Simulation summary

compound; symmetry; case; theory; result
GeSi2N4; Pm; -2.4% biaxial strain in the (100) plane; PET-OMat-S+D3(BJ) (machine-learned potential); "strain energy per atom 16.81 meV atom⁻¹; average in-plane stress (σxx + σyy)/2 (tensile > 0) -10.38 GPa"
InGa2N3; P3m1; -2.4% uniaxial strain along [1-100]; MACE-MPA-0 (machine-learned potential); "strain energy per atom 4.672 meV atom⁻¹; uniaxial normal stress (compression negative) -4.755 GPa"
K3CO3F; R-3c; +2% biaxial strain in the (10-10) plane; PBE; "strain energy per atom 1.645 meV atom⁻¹; average in-plane stress (σxx + σyy)/2 (tensile > 0) 0.818 GPa"
HfSSe; P3m1; +3% biaxial strain in the (0001) plane; PBE+D3(BJ); "strain energy per atom 17.33 meV atom⁻¹; average in-plane stress (σxx + σyy)/2 (tensile > 0) 4.140 GPa"